Computed values

Crystal & System & Functional & Shortest Rh-Rh bond length in the cluster [angstrom] & Minimum distance to surface O atoms [angstrom] & Q_Bader of the cluster [e] & Cluster-projected net spin moment, Hirshfeld scheme [μB] & Adhesion energy of the cluster to the support, without cluster relaxation energy (positive = attractive) [eV] \\
\hline
Rh_2 on bare La2O3(0001) (hexagonal phase) & lowest-energy structure lying parallel to the surface & r2SCAN+rVV10 & 2.33 & 1.95 & -0.11 & 1.9 & 3.37 \\